crystal & case & method & remark & segregation energy ΔE_seg from a bulk Al substitutional site (negative if bound) [eV] \\
\hline
Hg-doped Al Σ5 (210)[001] symmetric tilt grain boundary (fcc) & one Al atom replaced by solute per 0.89 nm² of GB, 2.9 Å from the boundary plane & r2SCAN meta-GGA & this method missed its lab check & -0.06 \\